DFT results

MgCo$_4$(P$_2$O$_7$)$_4$ (P1, #1); HSE06; calculated band gap: 0.5 eV
Ni$_3$Pt$_4$Zn (I4/mmm, #139); r2SCAN; calculated band gap: 0.0 eV
K6SrO4 (P63mc); r2SCAN; calculated band gap: 2.5 eV
Y$_3$ScSb$_2$ (Immm, #71); r²SCAN+rVV10; calculated band gap: 0.0 eV
CoGe(BO$_3$)$_2$ (R$\bar{3}$, #148); HSE06; calculated band gap: 5.0 eV
Sr$_8$Cu$_8$O$_{17}$ (C2/m, #12); HSE06; calculated band gap: 0.0 eV
ZrV(PO$_4$)$_3$ (R3c, #161); HSE06; calculated band gap: 2.6 eV
YPt3P (I4mm); r2SCAN; calculated band gap: 0.0 eV
15R-SiC; GW (G0W0 from r²SCAN); calculated band gap: 3.2 eV [observed: band gap = 3.0 eV (15R, indirect)]
YGaAl (C2/m); r2SCAN; calculated band gap: 0.0 eV
CrNi$_5$Rh$_2$ (I4/mmm, #139); r2SCAN; calculated band gap: 0.0 eV
Ge$_3$Si (P$\bar{4}$m2, #115); GW (G0W0 from r²SCAN); calculated band gap: 1.0 eV
FrSr2IO6 (#146); HSE06; calculated band gap: 4.2 eV
CsNaAsCl$_6$ (P312, #149); HSE06; calculated band gap: 1.0 eV
BaSrGe (P4/nmm, #129); HSE06; calculated band gap: 0.3 eV
monoclinic GeO$_2$; r2SCAN; calculated band gap: 2.9 eV [observed: GeO2 (rutile, P42/mnm): band gap = 4.6 eV]